Simulation summary

| formula | space group | functional | remark | calculated bandgap energy [eV] | observed |
|---|---|---|---|---|---|
| Ca3Mn2P2F4 | I4/mmm | DFT (r2SCAN) | - | 0.75 | - |
| Co2InSe4 | Pmn21 | DFT (r2SCAN) | - | 0.00 | - |
| Mg3WN4 | Cmcm | hybrid DFT (HSE06) | - | 4.22 | - |
| Li2BaF4 | I-42d | hybrid DFT (HSE06) | - | 8.81 | - |
| HoLuPt | P-62m | DFT-PBE | 4f levels left out | 0.00 | - |
| NaGaGeSe4 | I-4 | HSEsol | - | 3.03 | - |
| RaBa2Cl6 | Immm | r2SCAN0 | - | 7.73 | - |
| B2O3 | P32 | hybrid DFT (HSE06) | - | 10.54 | B2O3 (amorphous): optical gap 7.2 eV |
| V6ReSi | Pm-3 | DFT (r2SCAN) | - | 0.00 | - |
| Cs4Sn3Br12 | R-3m | hybrid DFT (HSE06) | - | 0.68 | - |
| CsBaNb2S6 | P-3m1 | hybrid DFT (HSE06) | - | 0.44 | - |
| BaLuO(BO3) | P-6 | hybrid DFT (HSE06) | - | 5.34 | - |
| Cs2KLaCl6 | Fm-3m | r2SCAN0 | - | 7.45 | - |
| KBaBiCl6 | P31c | hybrid DFT (HSE06) | - | 4.10 | - |
| Cs3(TeO3)I | R3m | DFT (r2SCAN) | - | 3.99 | - |
| KNaPd | Pnma | hybrid DFT (HSE06) | - | 0.29 | - |